Compound & Case & Theory & Remark & Transition-state energy (relative to the free gas and the empty glass) [eV] & Activation barrier (from the molecule's lowest state beside the bond) [eV] \\
\hline
low-density amorphous SiO$_2$ & reaction Si-O + HF → Si-F + H-O of one molecule with one Si-O bond, attack at the Si of one SiO4 unit, 1.62 Å bond taken as typical, leaving O shared by 2 Si with a bridging angle of 125° & r2SCAN on r2SCAN+rVV10 geometries & barely checked against measurements; the glass is a bond-switching model; probably about 0.2 eV too low, to judge by coupled cluster on molecules; the attacked bond doesn't fully break & 1.07 & 1.08 \\